Compound; Space group; expt.; Method; Result
hexagonal Mo2ReP3; P-62m; -; r2SCAN; "crystal density 9.14 g/cc; energy relative to competing phases 49 meV atom⁻¹; cohesive energy per atom 5.38 eV atom⁻¹; density of states at the Fermi level 0.29 per eV per atom"
Rb2ScAlAs4; P42/m; -; r²SCAN+rVV10; "crystal density 3.87 g/cc; energy relative to competing phases 202 meV atom⁻¹; cohesive energy per atom 3.40 eV atom⁻¹"
hexagonal beryllium diboride (BeB2); P6/mmm; BeB2 (phase not stated): density 2.42 g/cm³ (theoretical density); r2SCAN; "crystal density 2.38 g/cc; energy relative to competing phases 252 meV atom⁻¹; cohesive energy per atom 5.25 eV atom⁻¹; density of states at the Fermi level 0.15 per eV per atom"
orthorhombic dicalcium ruthenate (Ca2RuO4); Cmce; -; r2SCAN; "crystal density 4.68 g/cc; energy relative to competing phases 29 meV atom⁻¹; cohesive energy per atom 5.49 eV atom⁻¹; density of states at the Fermi level 0.18 per eV per atom"
SrLaOs2N4; I4/mmm; -; r2SCAN; "crystal density 9.58 g/cc; cohesive energy per atom 5.86 eV atom⁻¹; density of states at the Fermi level 0.272 per eV per atom"
tetragonal LaIr2B2; I4/mmm; -; PBEsol; "crystal density 11.93 g/cc; density of states at the Fermi level 0.31 per eV per atom"
hexagonal Ca3Y6Cu5Si5; P-6m2; -; r2SCAN; "crystal density 4.03 g/cc; cohesive energy per atom 4.45 eV atom⁻¹"
hexagonal LiMoB4; P6/mmm; -; r2SCAN; "crystal density 4.55 g/cc; energy relative to competing phases 38 meV atom⁻¹; cohesive energy per atom 5.64 eV atom⁻¹; density of states at the Fermi level 0.25 per eV per atom"